DFT results

- LaAg2Al3 (space group P6/mmm): the RPA on the volume (on r²SCAN's orbitals) RPA equilibrium volume 19.74 A^3/atom
- ZnGaAlTe4 (space group I-4): HSE06 calculated bandgap 2.0 eV
- ZnInSbTe (space group R3m): r²SCAN+rVV10 V/N 32 A^3/atom
- Cu3VSe2S2 (space group Cmm2): the RPA on a reaction (on r²SCAN's orbitals) RPA reaction energy for release of solid Se 0.74 eV per Se atom
- RbLiMoO4 (space group P63), (21-30) surface: r2SCAN surface energy σ 0.4 J/m²
- Pb3TiO5 (space group Pmmn): HSE06+D3 B (HSE06) 51 GPa, shear modulus (HSE06) 28 GPa, modulus of elasticity (HSE06) 72 GPa
- KGe3As3 (space group Pnma): r²SCANh V/N 27 A^3/atom
- MgZr2Ag (space group P4mm): r2SCAN heat of formation -0.1 eV atom⁻¹
- CaCo5P3 (space group Cmcm), (130) surface: r2SCAN surface energy σ 1.7 J/m²
- CaIn3 (space group Pm-3m): the RPA on formation and cohesion (on r²SCAN's orbitals) (remark: from fcc In) E_f (RPA) -0.307 eV atom⁻¹
- Ti3SnO8 (space group Cmmm): r2SCAN V/N 11 A^3/atom
- MgHg2Cd2Te5 (space group I-4m2): r²SCAN+rVV10 E_hull (compound itself excluded from the hull) 8 meV/atom
- YNiO3 (space group Pnma): r²SCAN+Gutzwiller mass enhancement in the Gutzwiller approximation 1.21
- MnFe2B4 (space group Immm), (110) surface: r2SCAN surface energy σ 2.0 J/m²
- Magnéli phase V5O9 (space group P-1): r²SCAN+U density 4.67 g/cm^3, E_hull (compound itself excluded from the hull) 3 meV/atom, N(EF) 0.12 per eV per atom
- Ni4Ir (space group I4/m), (101) surface: r2SCAN work function Φ 4.6 eV